First-principles data

Within rev-vdW-DF2, substitutional Nb on the Sn site (next to 2 S and 4 Te) in TiSn3S4Te4 [C2] (substituted fraction x = 1/6) (remark: doubtful: it includes the strain energy of another functional's geometry) is found to have a substitution energy of -1.77 eV.

Mo3PtSe4Te4 [R3m] was studied in r²SCAN, where its E_f equals -0.44 eV/atom.

TiNbO4 [Pmma] was studied in HSE06, where its calculated E_g equals 0.00 eV.

palladium(II) metaarsenate (PdAs2O6) [P-31m] was studied in MACE-MPA-0 (machine-learned potential), where its V/N equals 11.1 Å³/atom.

A neutral Br vacancy (site 1 of 2) in cesium tribromocuprate(II) (CsCuBr3) [I4/mmm] (30-atom host supercell) was studied in PBEsol (remark: doubtful), where its total spin magnetic moment of the cell equals 0.160 μB and its maximum spin magnetic moment on a single atom equals 0.045 μB.

Within HSE06, substitutional Au on the In site in corundum-type diindium trioxide [R-3c] (3.57% Au-doped) is found to have a calculated largest spacing between adjacent energy levels near the Fermi level of 1.649 eV, a calculated E_gap (HOMO-LUMO) of 1.649 eV, a total spin magnetic moment of the cell of 2 μB and a maximum spin magnetic moment on a single atom of 0.942 μB. Experimentally, undoped In2O3 (corundum (α), R-3c) has an optical gap of 3.7 eV.

Sc5C [C2/m] was studied in PBEsol, where its unit-cell parameter a equals 5.646 Å, its unit cell dimension b equals 3.258 Å, its c lattice constant equals 13.63 Å, its mass per unit volume equals 3.168 g/cm³, its mean nearest-neighbour distance equals 2.729 Å and its average bond length from C to its 6 closest atoms equals 2.248 Å.

Within r²SCAN+D3(BJ), substitutional Zr on the W site (site 2 of 2) in W2TiMoSe8 [Cm] (substituted fraction x = 1/4) is found to have a substitution energy of -1.30 eV.

A 2D form of WSSe [Pnma] (1 monolayer) was studied in rMS-RPBEl, where its E_vac − E_CBM equals 3.52 eV.

Within PBEsol, Y4N2Te3 [C2/m] (remark: without LO-TO splitting) is found to have a maximum zone-center phonon frequency (no LO-TO splitting) of 627 1/cm.

Substitutional Cs on the Fr site in Fr2Pd3Te4 [Fmmm] (substituted fraction x = 1/8) was studied in PBEsol, where its substitution energy equals -0.15 eV.

The (11-20) surface of WMoCrC3 [P3m1] (7.1 Å thick layer) was studied in HSE06 (remark: doubtful: it includes the strain energy of another functional's geometry), where its γ_surf equals 3.72 J/m2.

Within HSEsol, substitutional Zn on the Ni site in BaTiNiP2 [I-4m2] (substituted fraction x = 1/5) is found to have a calculated largest spacing between adjacent energy levels near the Fermi level of 0.450 eV.

SrLaCo [Cmcm] was studied in PBEsol+DMFT, where its long-time d-shell moment in the paramagnet (maximum over sites) equals 0.347 μB, its largest unscreened (instantaneous) d-shell local moment equals 1.483 μB and its quasiparticle mass enhancement equals 1.346.

Within HSE06, the (100) surface of vanadium(II) oxide (VO) [P4/nmm] (12.6 Å thick layer) is found to have a workfunction of 2.88 eV.

Substitutional Au on the Pt site in HfIrPtNi [Pmmm] (substituted fraction x = 1/8) was studied in optPBE-vdW (remark: doubtful: it includes the strain energy of another functional's geometry), where its substitution energy equals 0.88 eV.

Within PBEsol, a neutral Pt vacancy in IrPtGe2 [P2_1/m] (32-atom host supercell) is found to have a density of states N(E) averaged over approximately E_F ± 0.4 eV of 0.254 states/eV per atom.

Within HSE06, the (100) surface of Ca2CdAsBi [Cmc21] (8.9 Å film) is found to have a calculated min. direct gap of 0.589 eV.

Within r²SCAN+SOC, the (001) surface of TiAu2Zn2 [Cmcm] (6.5 Å thick layer) is found to have a density of states N(E) averaged over approximately E_F ± 0.2 eV of 0.548 states/eV per atom.

A neutral Pd-on-Cu antisite in LaPd8Cu4 [C2/m] (26-site supercell, all Δμ = 0 relative to the elemental phases) was studied in r²SCAN+SOC (remark: doubtful: it includes the strain energy of another functional's geometry), where its E_f equals 0.33 eV.

A neutral vanadium vacancy (site 1 of 2) in V3W5 [P4/mmm] (32-atom host supercell) was studied in r²SCAN, where its mean radial displacement of the defect's first coordination shell (positive outward) equals -0.035 Å and its maximum change in position of a host atom equals 0.037 Å.

A neutral Se-on-S antisite (site 1 of 2) in Cd8S3Se3Te2 [Pm] (32-atom host supercell) was studied in r²SCAN+rVV10, where its calculated largest spacing between adjacent energy levels near the Fermi level equals 0.845 eV and its calculated E_gap (HOMO-LUMO) equals 0.845 eV.

Within vdW-DF-C09, MnFe2Co [P-6m2] is found to have a net spin moment of 0.00 μ_B/atom.

Within r²SCAN, a neutral Te vacancy (site 2 of 2) in La8Ge3AsTe4 [R-3m] (32-atom cell, from the pure elements) is found to have an E_f of 4.57 eV.